Pd3Li2 (space group P63/mmc) / r2SCAN meta-GGA / G 39 GPa / modulus of elasticity in tension 104 GPa
Ni2MgO4 (space group P2/m) / r2SCAN+U / G 92 GPa / modulus of elasticity in tension 229 GPa
SiPS (space group Pnma) / r2SCAN meta-GGA / G 23 GPa / modulus of elasticity in tension 58 GPa
GaZnPS (space group P3m1) / r2SCAN meta-GGA / G 45 GPa / modulus of elasticity in tension 114 GPa
SnBeP2 (space group P-4m2) / r2SCAN meta-GGA / G 53 GPa / modulus of elasticity in tension 131 GPa
CuK3O2 (space group Pnnm) / r2SCAN+U / G 12 GPa / modulus of elasticity in tension 32 GPa
AgCuIn2S4 (space group Pc) / r2SCAN meta-GGA / G 20 GPa / modulus of elasticity in tension 55 GPa
Ga2ZnGe2O8 (space group Cmce) / r2SCAN meta-GGA / G 80 GPa / modulus of elasticity in tension 208 GPa
Al3Zr5 (space group I4/mcm) / DFT (PBEsol) / G 44 GPa / modulus of elasticity in tension 117 GPa
güggenite (MgCu2O3) / r2SCAN+U+rVV10 / G 73 GPa / modulus of elasticity in tension 182 GPa
ZnMg2As2 (space group Fdd2) / r2SCAN+rVV10 / G 28 GPa / modulus of elasticity in tension 70 GPa
Au4HfLu (space group P4/mmm) / r2SCAN meta-GGA / G 57 GPa / modulus of elasticity in tension 152 GPa